Simulation summary

TASK on r2SCAN geometries predicts that 4H-SiC (space group P6₃mc) in which Ti replaces 6.25% of the Si atoms (3.0×10²¹ cm⁻³) (ordered neutral k-site dopants, 4 C neighbors, undoped-host lattice (r2SCAN), site sym. 3m, w/o SOC) (remark: not checked against measurements; another form is close in energy, and other methods may prefer it) has a mean energy of the Ti d level in the conduction band (above the valence band edge) of 3.86 eV, a bottom of the Ti d level in the conduction band (above the valence band edge) of 2.99 eV, a top of the Ti d level in the conduction band (above the valence band edge) of 6.23 eV, a filling of the Ti d level in the conduction band of 0.0 % and a share on Ti of the Ti d level in the conduction band of 64 %.

TASK on r2SCAN+rVV10 geometries predicts that 2H-WSe2 (P63/mmc) with Ti on 12.5% of the W sites (2.0×10²¹ cm⁻³) (bulk layered crystal, periodic array of neutral dopants, at the undoped r2SCAN+rVV10 lattice, no spin-orbit coupling) (remark: not checked against measurements; its carriers are neither clearly free nor bound; the valence band edge is ill-defined) has a mean energy of the Ti d level in the conduction band (above the valence band edge) of 2.93 eV, a bottom of the Ti d level in the conduction band (above the valence band edge) of 2.52 eV, a top of the Ti d level in the conduction band (above the valence band edge) of 3.22 eV, a filling of the Ti d level in the conduction band of 0.0 % and a share on Ti of the Ti d level in the conduction band of 41 %.